a tetragonal P4mm BaTiO3(001) ferroelectric capacitor with Ag(001) electrodes under short-circuit boundary conditions (17 cation planes thick, ending in BaO, fcc Ag strained to fit the film, abrupt single-domain model) was studied in LDA on r2SCAN+rVV10 geometries (remark: the same calculation in r2SCAN+rVV10 missed its lab check; sensitive to the k-mesh; includes any change in the interface's bonding), where its change in the electron barrier on polarization switching (pointing away from the electrode minus toward it) equals 0.72 eV.

Within PBEsol with a finer k-mesh on r2SCAN+rVV10 geometries, a ferroelectric Pca2_1 ZrO2(001) film sandwiched between Hf-terminated HfN(111) electrodes under short-circuit conditions (8 cation planes thick, rock-salt HfN strained to fit the film, abrupt single-domain model, polarization counted from cubic fluorite) (remark: the same calculation in r2SCAN+rVV10 missed its lab check; a band edge is near the Fermi level in r2SCAN+rVV10, so carriers may spill into the film; includes any change in the interface's bonding) is found to have a change in the electron barrier on polarization switching (pointing away from the electrode minus toward it) of 0.60 eV.

Within r2SCAN+rVV10, a short-circuited SrRuO3/BaTiO3/SrRuO3 (001) capacitor with a tetragonal P4mm film and RuO2-terminated electrodes (17 cation planes thick, ending in BaO, cubic perovskite SrRuO3 strained to fit the film, abrupt single-domain model, with Sr in place of all the outermost cations at its top interface, at the bottom electrode) (remark: this method missed its lab check; sensitive to spin; includes any change in the interface's bonding) is found to have a change in the electron barrier on polarization switching (pointing away from the electrode minus toward it) of 0.74 eV, a change in the electron barrier on polarization switching (pointing away from the electrode minus toward it, scaled to a thick film) of 1.29 eV and an effective screening length of 0.166 Å.

an orthorhombic (Pca2_1) Hf0.5Zr0.5O2(111) ferroelectric capacitor with Ru(0001) electrodes at zero bias (6 cation planes thick, ordered alloy, hcp Ru strained to fit the film, abrupt single-domain model, polarization counted from cubic fluorite, with 1/4 O added for each outermost cation at its top interface, at the bottom electrode) was studied in RPBE on r2SCAN+rVV10 geometries (remark: the same calculation in r2SCAN+rVV10 missed its lab check; includes any change in the interface's bonding), where its change in the electron barrier on polarization switching (pointing away from the electrode minus toward it) equals -0.19 eV.

Within LDA on r2SCAN+rVV10 geometries, an orthorhombic (Pca2_1) Hf0.5Zr0.5O2(001) ferroelectric capacitor with W(110) electrodes at zero bias (8 cation planes thick, ordered alloy, bcc W strained to fit the film, abrupt single-domain model, polarization counted from cubic fluorite, with 1 O added for each outermost cation at its top interface, at the bottom electrode) (remark: the same calculation in r2SCAN+rVV10 missed its lab check; includes any change in the interface's bonding) is found to have a change in the electron barrier on polarization switching (pointing away from the electrode minus toward it) of -0.36 eV.

Within LDA on r2SCAN+rVV10 geometries, the Ag(111)/wz-GaN(0001)/Ag(111) heterostructure under short-circuit conditions (8 cation planes thick, fcc Ag strained to fit the film, abrupt single-domain model) (remark: the same calculation in r2SCAN+rVV10 missed its lab check; includes any change in the interface's bonding) is found to have a change in the electron barrier on polarization switching (pointing away from the electrode minus toward it) of 0.80 eV.

Within RPBE on r2SCAN+rVV10 geometries, a shorted capacitor of wurtzite GaN (0001) between W(110) electrodes (8 cation planes thick, bcc W strained to fit the film, single domain) (remark: the same calculation in r2SCAN+rVV10 missed its lab check; an interface reacted; a band edge is near the Fermi level in r2SCAN+rVV10, so carriers may spill into the film; includes any change in the interface's bonding) is found to have a change in the electron barrier on polarization switching (pointing away from the electrode minus toward it) of -1.01 eV.

an orthorhombic (Pca2_1) Hf0.5Zr0.5O2(001) ferroelectric capacitor with Mo(110) electrodes at zero bias (8 cation planes thick, ordered alloy, bcc Mo strained to fit the film, abrupt single-domain model, polarization counted from cubic fluorite, with 1/2 N added for each outermost cation at its top interface, at the top electrode) was studied in LDA on r2SCAN+rVV10 geometries (remark: the same calculation in r2SCAN+rVV10 missed its lab check; includes any change in the interface's bonding), where its change in the electron barrier on polarization switching (pointing away from the electrode minus toward it) equals -0.08 eV.

the TiN/Ga0.67Sc0.33N/TiN stack in short circuit ((0001)-oriented wurtzite film, N-terminated (111) electrodes) (8 cation planes thick, ordered alloy with zigzag chains of the rarer cation, rock-salt TiN strained to fit the film, abrupt single-domain model) was studied in RPBE on r2SCAN+rVV10 geometries (remark: the same calculation in r2SCAN+rVV10 missed its lab check; includes any change in the interface's bonding), where its change in the electron barrier on polarization switching (pointing away from the electrode minus toward it) equals 0.57 eV.

a shorted capacitor of wurtzite AlN (0001) between Pt(111) electrodes (16 cation planes thick, fcc Pt strained to fit the film, abrupt single-domain model) was studied in r2SCAN+rVV10 (remark: this method missed its lab check; an electrode reconstructed; includes any change in the interface's bonding), where its change in the electron barrier on polarization switching (pointing away from the electrode minus toward it) equals 0.00 eV, its change in the electron barrier on polarization switching (pointing away from the electrode minus toward it, scaled to a thick film) equals 0.00 eV and its effective screening length equals 0.000 Å.

Within spin-polarized r2SCAN+rVV10 on geometries relaxed without spin, the VN/Al0.67Sc0.33N/VN stack in short circuit ((0001)-oriented wurtzite film, V-terminated (111) electrodes) (8 cation planes thick, ordered alloy with zigzag chains of the rarer cation, rock-salt VN strained to fit the film, abrupt single-domain model) (remark: the same calculation in r2SCAN+rVV10 missed its lab check; an electrode reconstructed; includes any change in the interface's bonding) is found to have a change in the electron barrier on polarization switching (pointing away from the electrode minus toward it) of -0.88 eV.

Within PBEsol with a finer k-mesh on r2SCAN+rVV10 geometries, the TaN/Zn0.67Mg0.33O/TaN stack in short circuit ((0001)-oriented wurtzite film, N-terminated (111) electrodes) (8 cation planes thick, ordered alloy with zigzag chains of the rarer cation, rock-salt TaN strained to fit the film, abrupt single-domain model) (remark: the same calculation in r2SCAN+rVV10 missed its lab check; an electrode reconstructed; sensitive to the k-mesh; carriers spilled into the film in r2SCAN+rVV10, so barriers and fields reflect a pinned band edge, not the interface; includes any change in the interface's bonding) is found to have a change in the electron barrier on polarization switching (pointing away from the electrode minus toward it) of -0.43 eV.

Within PBEsol with a finer k-mesh on r2SCAN+rVV10 geometries, the Ta(110)/wz-Al0.67Sc0.33N(0001)/Ta(110) heterostructure under short-circuit conditions (8 cation planes thick, ordered alloy with zigzag chains of the rarer cation, bcc Ta strained to fit the film, single domain) (remark: the same calculation in r2SCAN+rVV10 missed its lab check; the electrode is strained by up to 5.2%; an interface reacted; includes any change in the interface's bonding) is found to have a change in the electron barrier on polarization switching (pointing away from the electrode minus toward it) of -0.07 eV.

Within PBEsol with a finer k-mesh on r2SCAN+rVV10 geometries, an MFM capacitor of tetragonal (P4mm) BaTiO3 (001) with its VN(001) top and bottom electrodes shorted (17 cation planes thick, ending in BaO, rock-salt VN strained to fit the film, abrupt single-domain model) (remark: the same calculation in r2SCAN+rVV10 missed its lab check; carriers spilled into the film in r2SCAN+rVV10, so barriers and fields reflect a pinned band edge, not the interface; includes any change in the interface's bonding) is found to have a change in the electron barrier on polarization switching (pointing away from the electrode minus toward it) of -0.56 eV.

Within r2SCAN+rVV10, a tetragonal P4mm PbZr0.5Ti0.5O3(001) ferroelectric capacitor with Pt(001) electrodes under short-circuit boundary conditions (17 cation planes thick, ending in (Zr,Ti)O2, ordered alloy, fcc Pt strained to fit the film, abrupt single-domain model) (remark: this method missed its lab check; includes any change in the interface's bonding) is found to have a change in the electron barrier on polarization switching (pointing away from the electrode minus toward it) of 0.42 eV, a change in the electron barrier on polarization switching (pointing away from the electrode minus toward it, scaled to a thick film) of 0.43 eV and an effective screening length of 0.023 Å.

a ferroelectric Pca2_1 ZrO2(001) film sandwiched between N-terminated WN(0001) electrodes under short-circuit conditions (8 cation planes thick, NiAs-type WN strained to fit the film, abrupt single-domain model, polarization counted from cubic fluorite) was studied in LDA on r2SCAN+rVV10 geometries (remark: the same calculation in r2SCAN+rVV10 missed its lab check; the electrode is strained by up to 6.8%; an electrode reconstructed; includes any change in the interface's bonding), where its change in the electron barrier on polarization switching (pointing away from the electrode minus toward it) equals -1.51 eV.

Within spin-polarized r2SCAN+rVV10 on geometries relaxed without spin, a ferroelectric Pca2_1 Hf0.5Zr0.5O2(001) film sandwiched between Zr-terminated ZrN(111) electrodes under short-circuit conditions (8 cation planes thick, ordered alloy, rock-salt ZrN strained to fit the film, abrupt single-domain model, polarization counted from cubic fluorite) (remark: the same calculation in r2SCAN+rVV10 missed its lab check; the electrode is strained by up to 6.7%; a band edge is near the Fermi level in r2SCAN+rVV10, so carriers may spill into the film; includes any change in the interface's bonding) is found to have a change in the electron barrier on polarization switching (pointing away from the electrode minus toward it) of 0.70 eV.

Within PBEsol with a finer k-mesh on r2SCAN+rVV10 geometries, the Pt(111)/wz-Al0.67Sc0.33N(0001)/Pt(111) heterostructure under short-circuit conditions (8 cation planes thick, ordered alloy with zigzag chains of the rarer cation, fcc Pt strained to fit the film, abrupt single-domain model, with Si in place of all the outermost cations at its top interface, at the top electrode) (remark: the same calculation in r2SCAN+rVV10 missed its lab check; an electrode reconstructed; includes any change in the interface's bonding) is found to have a change in the electron barrier on polarization switching (pointing away from the electrode minus toward it) of -0.66 eV.

a shorted capacitor of wurtzite Al0.67Sc0.33N (0001) on Ti-ended TiN(111) and under Al(111) (8 cation planes thick, ordered alloy with zigzag chains of the rarer cation, rock-salt TiN and fcc Al strained to fit the film, abrupt single-domain model, at the top electrode) was studied in r2SCAN+rVV10 (remark: this method missed its lab check; the bottom electrode is strained by up to 5.6%; an electrode reconstructed; includes any change in the interface's bonding), where its change in the electron barrier on polarization switching (pointing away from the electrode minus toward it) equals 0.04 eV, its change in the electron barrier on polarization switching (pointing away from the electrode minus toward it, scaled to a thick film) equals 0.03 eV and its effective screening length equals 0.001 Å.

a short-circuited metal-ferroelectric-metal capacitor with (001)-oriented Pca21 HfO2 and CoAl(110) electrodes (8 cation planes thick, CsCl-type CoAl strained to fit the film, abrupt single-domain model, polarization counted from cubic fluorite) was studied in r2SCAN+rVV10 (remark: this method missed its lab check; the electrode is strained by up to 7.3%; includes any change in the interface's bonding), where its change in the electron barrier on polarization switching (pointing away from the electrode minus toward it) equals -0.94 eV, its change in the electron barrier on polarization switching (pointing away from the electrode minus toward it, scaled to a thick film) equals -0.77 eV and its effective screening length equals -0.062 Å.

a shorted capacitor of tetragonal (P4mm) PbTiO3 (001) between Ir-ended IrAl(001) electrodes (17 cation planes thick, ending in PbO, CsCl-type IrAl strained to fit the film, abrupt single-domain model) was studied in PBEsol on r2SCAN+rVV10 geometries (remark: the same calculation in r2SCAN+rVV10 missed its lab check; the electrode is strained by up to 8.3%; sensitive to the k-mesh; includes any change in the interface's bonding), where its change in the electron barrier on polarization switching (pointing away from the electrode minus toward it) equals 0.04 eV.

an orthorhombic (Pca2_1) Hf0.5Zr0.5O2(001) ferroelectric capacitor with Re(0001) electrodes at zero bias (8 cation planes thick, ordered alloy, hcp Re strained to fit the film, abrupt single-domain model, polarization counted from cubic fluorite) was studied in TASK on r2SCAN+rVV10 geometries (remark: the same calculation in r2SCAN+rVV10 missed its lab check; the electrode is strained by up to 5.5%; includes any change in the interface's bonding), where its change in the electron barrier on polarization switching (pointing away from the electrode minus toward it) equals -0.67 eV.

Within RPBE on r2SCAN+rVV10 geometries, a short-circuited SrNbO3/PbZr0.5Ti0.5O3/SrNbO3 (001) capacitor with a tetragonal P4mm film and SrO-terminated electrodes (17 cation planes thick, ending in (Zr,Ti)O2, ordered alloy, cubic perovskite SrNbO3 strained to fit the film, abrupt single-domain model) (remark: the same calculation in r2SCAN+rVV10 missed its lab check; sensitive to the k-mesh; carriers spilled into the film in r2SCAN+rVV10, so barriers and fields reflect a pinned band edge, not the interface; includes any change in the interface's bonding) is found to have a change in the electron barrier on polarization switching (pointing away from the electrode minus toward it) of 0.80 eV.

Within PBEsol with a finer k-mesh on r2SCAN+rVV10 geometries, a shorted capacitor of wurtzite Al0.67Sc0.33N (0001) between Co-ended CoAl(001) electrodes (8 cation planes thick, ordered alloy with zigzag chains of the rarer cation, CsCl-type CoAl strained to fit the film, abrupt single-domain model) (remark: the same calculation in r2SCAN+rVV10 missed its lab check; sensitive to spin; includes any change in the interface's bonding) is found to have a change in the electron barrier on polarization switching (pointing away from the electrode minus toward it) of 1.03 eV.

a shorted capacitor of polar (Pca21) Hf0.5Zr0.5O2 (001) between RuAl(110) electrodes (6 cation planes thick, ordered alloy, CsCl-type RuAl strained to fit the film, abrupt single-domain model, polarization counted from cubic fluorite) was studied in PBEsol with a finer k-mesh on r2SCAN+rVV10 geometries (remark: the same calculation in r2SCAN+rVV10 missed its lab check; the film is so thin that its interfaces distort its middle; includes any change in the interface's bonding), where its change in the electron barrier on polarization switching (pointing away from the electrode minus toward it) equals 0.09 eV.

Within r2SCAN+rVV10, a shorted capacitor of wurtzite AlN (0001) between NiAl(110) electrodes (8 cation planes thick, CsCl-type NiAl strained to fit the film, abrupt single-domain model) (remark: this method missed its lab check; the electrode is strained by up to 6.0%; includes any change in the interface's bonding) is found to have a change in the electron barrier on polarization switching (pointing away from the electrode minus toward it) of -0.48 eV, a change in the electron barrier on polarization switching (pointing away from the electrode minus toward it, scaled to a thick film) of -0.47 eV and an effective screening length of -0.015 Å.

Within r2SCAN+rVV10, FE KNbO3 (tetragonal, P4mm, (001) orientation) between the Ir-terminated faces of two IrAl(001) electrodes shorted together (17 cation planes thick, ending in NbO2, CsCl-type IrAl strained to fit the film, abrupt single-domain model) (remark: this method missed its lab check; the electrode is strained by up to 6.1%; sensitive to the k-mesh; carriers spilled into the film in r2SCAN+rVV10, so barriers and fields reflect a pinned band edge, not the interface; includes any change in the interface's bonding) is found to have a change in the electron barrier on polarization switching (pointing away from the electrode minus toward it) of 0.65 eV, a change in the electron barrier on polarization switching (pointing away from the electrode minus toward it, scaled to a thick film) of 0.87 eV and an effective screening length of 0.102 Å.

a shorted capacitor of wurtzite Al0.67Sc0.33N (0001) on Pt(111) and under Al(111) (8 cation planes thick, ordered alloy with zigzag chains of the rarer cation, fcc Pt and fcc Al strained to fit the film, abrupt single-domain model, at the bottom electrode) was studied in LDA on r2SCAN+rVV10 geometries (remark: the same calculation in r2SCAN+rVV10 missed its lab check; an electrode reconstructed; includes any change in the interface's bonding), where its change in the electron barrier on polarization switching (pointing away from the electrode minus toward it) equals -0.49 eV.

Within PBEsol on r2SCAN+rVV10 geometries, the Al(001)/wz-AlN(0001)/Al(001) heterostructure under short-circuit conditions (8 cation planes thick, fcc Al strained to fit the film, abrupt single-domain model) (remark: the same calculation in r2SCAN+rVV10 missed its lab check; an electrode reconstructed; includes any change in the interface's bonding) is found to have a change in the electron barrier on polarization switching (pointing away from the electrode minus toward it) of -0.02 eV.

Within r2SCAN+rVV10, a polar o-phase (Pca21) Hf0.5Zr0.5O2 (111) layer between two grounded Ir (111) contacts (6 cation planes thick, ordered alloy, fcc Ir strained to fit the film, abrupt single-domain model, polarization counted from cubic fluorite) (remark: this method missed its lab check; includes any change in the interface's bonding) is found to have a change in the electron barrier on polarization switching (pointing away from the electrode minus toward it) of -0.14 eV, a change in the electron barrier on polarization switching (pointing away from the electrode minus toward it, scaled to a thick film) of -0.13 eV and an effective screening length of -0.018 Å.

Within LDA on r2SCAN+rVV10 geometries, a shorted capacitor of polar (Pca21) ZrO2 (001) between Ru(0001) electrodes (8 cation planes thick, hcp Ru strained to fit the film, abrupt single-domain model, polarization counted from cubic fluorite) (remark: the same calculation in r2SCAN+rVV10 missed its lab check; the electrode is strained by up to 5.5%; includes any change in the interface's bonding) is found to have a change in the electron barrier on polarization switching (pointing away from the electrode minus toward it) of -0.16 eV.

Within PBEsol with a finer k-mesh on r2SCAN+rVV10 geometries, the TiC/AlN/TiC stack in short circuit ((0001)-oriented wurtzite film, C-terminated (111) electrodes) (8 cation planes thick, rock-salt TiC strained to fit the film, abrupt single-domain model) (remark: the same calculation in r2SCAN+rVV10 missed its lab check; includes any change in the interface's bonding) is found to have a change in the electron barrier on polarization switching (pointing away from the electrode minus toward it) of -2.40 eV.